Computed values

| crystal | space group | case | theory | result | measured |
|---|---|---|---|---|---|
| InBi | P4/mmm | - | PBEsol | net spin moment 0.00 μ_B/atom | - |
| Ti3Po2O10 | Pbcn | - | HSE06 | formation enthalpy -2.27 eV atom⁻¹ | - |
| Mo3C2 | C2/m | - | LDA | bulk elastic modulus 265 GPa | - |
| Sc2SbTe | P6_3/mmc | spin-orbit: if heavy | the bands' velocities (r2SCAN, with PBEsol's spin-orbit correction) | plasma frequency ωp (r²SCAN, with any spin-orbit correction) 3.18 eV | - |
| Cu2FeInSe4 | P-4m2 | - | r2SCAN | bulk elastic modulus 66 GPa | - |
| Ca2IrNbO6 | P2_1/c | - | an independent-particle absorption spectrum (r2SCAN, shifted to HSE06's gap) | calculated absorption onset relative to the band gap 0.17 eV; birefringence value (Δn) at λ = 589 nm 0.079; RI at 589 nm 2.59 | - |
| KNaAl2Sb8 | Pmn2_1 | temperature: 600, carriers: electrons, doping: 19 | AMSET, without screening, in r2SCAN with spin-orbit coupling | AMSET-predicted Seebeck coefficient α at 600 K for 10¹⁹ cm⁻³ electron doping -327 μV K⁻¹ | - |
| Hf4Te3Se5 | P3m1 | - | r2SCAN | formation enthalpy -1.35 eV atom⁻¹ | - |
| Bi3CdGe3As5O24 | P3 | temperature: 300 | HSE06 | lattice thermal conductivity (LTC) along the highest-LTC direction, HSE06-BTE, 300 K 7.00 W/(m K); direction-averaged LTC in the isotopically pure limit at 300 K (phonon BTE at the HSE06 level) 5.58 W/(m K); four-phonon scattering fraction for heat-carrying phonons at 300 K (BTE, HSE06) 6.0 %; phonon mean free path at 50% cumulative lattice thermal conductivity at 300 K (BTE, HSE06) 16.2 nm; lattice contribution to the a-axis thermal conductivity at 300 K (HSE06 + BTE) 7.00 W/(m K); HSE06 phonon thermal conductivity in the b direction at 300 K from Boltzmann transport theory 7.00 W/(m K) | - |
| ZnGeTeO6 | P312 | - | r2SCAN | lattice contribution to the thermal conductivity at 300 K, maximized over direction (Boltzmann equation, r2SCAN functional) 8.93 W/(m K); increase in κL from natural abundance to isotopically pure at 300 K in r2SCAN 1.7 % | - |
| tetragonal CrB | - | - | PBEsol | ρ 6.42 g/cm^3; energy above the convex hull of competing phases -67 meV atom⁻¹; DOS(EF) 0.50 per eV per atom | density 6200 kg/m³ (tetragonal) |
| KAgTa2Si4O14 | Cmm2 | - | r2SCAN | cell volume per atom 13.8 Å^3/atom | - |
| PtTiO4 | Cmmm | - | r2SCAN+U | net spin moment 0.00 μ_B/atom | - |
| RhBO3 | R-3c | - | HSE06 | calculated Eg^dir 3.23 eV | - |
| V2Mo3O14 | C2 | - | DD-r2SCANH with spin-orbit coupling | lowest direct band-to-band transition energy minus band gap in DD-r2SCANH 0.04 eV | - |
| CsNdCuTe3 | Cmcm | - | r2SCAN+rVV10 | ρ 5.60 g/cm^3; energy above the convex hull of competing phases 68 meV atom⁻¹; DOS(EF) 0.67 per eV per atom | - |